Computed values

PF3 adsorbed on Si-terminated Mo5Si3(110) was studied in RPBE//rev-vdW-DF2 (remark: the same calculation in rev-vdW-DF2 missed its lab check), where its adsorption energy E_ads (negative = bound) equals -0.61 eV and its formation energy E_f with respect to gaseous HF, PH3 and H2 equals -1.62 eV.
Within r²SCAN, an additional F atom in a-WSi2 (one cell, most stable site, distances to neighboring Si atoms 1.68, 2.22 and 2.74 Å, without ZPE correction) (remark: not checked against measurements; a cell of the glass isn't fully settled; a learned potential made the glass) is found to have an energy change per atom on dissolving from F2 gas into the most stable site of -2.15 eV.
Substitutional molybdenum on the gallium site in wurtzite gallium(III) nitride (charge +1, spin 1, about C3v symmetry, nucleus: Ga with 4 N at 1.93 to 1.99 Å, 3.17 Å from the atom with the most spin, mean of 3 alike) was studied in PBEsol on HSE06 geometries, where its ⁶⁹Ga nuclear quadrupole coupling eQV_zz/h equals 16.0 MHz and its atomic spin population (Voronoi partitioning) equals 0.014 electrons.
A fluorine–tungsten defect pair (F_O–W_Hf) in ordered Hf0.5Zr0.5O2 [Pc, monoclinic] (polar orthorhombic phase, Hf and Zr in alternate (001) planes, charge -1, spin 1, on the O site with 2 Hf and 1 Zr at a mean 2.11 Å, about C1 symmetry) was studied in DD-PBE0 on HSE06 geometries, where its total spin population on the F atoms equals 0.04 electrons, its total spin population on the Hf atoms equals 0.05 electrons, its total spin population on the O atoms equals 0.39 electrons, its total spin population on the W atoms equals 1.55 electrons and its total spin population on the Zr atoms equals -0.03 electrons.